Computed values

Task: estimate the r²SCAN-L result for TiV5W2 (No. 139).
Answer: density of electronic states g(E) within roughly 0.2 eV on either side of the Fermi level 1.544 states/eV per atom

Task: estimate the r²SCAN result for Ba2IrZnSe6 (No. 225).
Answer: density of electronic states g(E) within roughly 0.2 eV on either side of the Fermi level 1.470 states/eV per atom

Task: estimate the r²SCAN-L result for Nb4Mo3Ru (No. 47).
Answer: density of electronic states g(E) within roughly 0.2 eV on either side of the Fermi level 0.599 states/eV per atom

Task: estimate the PBEsol result for Hf3MoSe6 (No. 148).
Answer: density of electronic states g(E) within roughly 0.2 eV on either side of the Fermi level 0.514 states/eV per atom, degree of spin polarisation around EF -16.84 % and maximum spin magnetic moment on a single atom 0.410 Bohr magnetons

Q: What does HSE06 give for Ta7Ir (Pm-3)?
A: The density of electronic states g(E) within roughly 0.2 eV on either side of the Fermi level is 0.532 states/eV per atom.

Q: What does LDA give for Cs2RbNbOF5 (No. 107) ((100) in-plane biaxial strain of +2%)?
A: The density of electronic states g(E) within roughly 0.2 eV on either side of the Fermi level is 0.540 states/eV per atom, the total energy per atom referenced to zero strain is 2.874 meV atom⁻¹ and the average in-plane stress (σxx + σyy)/2 (tensile > 0) is 1.115 GPa.

Task: estimate the r²SCAN result for Pd2CuSn (No. 225).
Answer: density of electronic states g(E) within roughly 0.2 eV on either side of the Fermi level 0.365 states/eV per atom and mean magnitude of the group velocity on the Fermi surface 9.675 10⁵ m/s

Task: estimate the r²SCAN result for Co3Ni (No. 139) (under 2 GPa).
Answer: density of electronic states g(E) within roughly 0.2 eV on either side of the Fermi level 0.741 states/eV per atom, mean magnitude of the group velocity on the Fermi surface 3.887 10⁵ m/s, degree of spin polarisation around EF -65.60 % and maximum spin magnetic moment on a single atom 1.930 Bohr magnetons

Task: estimate the WC result for Pd8SeS (No. 81).
Answer: density of electronic states g(E) within roughly 0.2 eV on either side of the Fermi level 0.509 states/eV per atom

Task: estimate the r²SCAN+SOC result for Ru7Al3 (C2/m) (on the lattice of Ru7Ga3).
Answer: density of electronic states g(E) within roughly 0.2 eV on either side of the Fermi level 0.716 states/eV per atom

Q: What does PBEsol give for Sr5Pd (P4/mmm)?
A: The density of electronic states g(E) within roughly 0.2 eV on either side of the Fermi level is 0.905 states/eV per atom, the arithmetic mean of the Voigt and Reuss shear moduli is 8.68 GPa, the Hill-averaged Young's modulus is 22.46 GPa, the second-order elastic constant C11 is 46.59 GPa, the second-order elastic constant C12 is -0.43 GPa and the second-order elastic constant C13 is 10.43 GPa.

Q: What does TM give for TiVN2 (No. 166) ((0001) in-plane biaxial strain of -1.5%)?
A: The density of electronic states g(E) within roughly 0.2 eV on either side of the Fermi level is 0.580 states/eV per atom.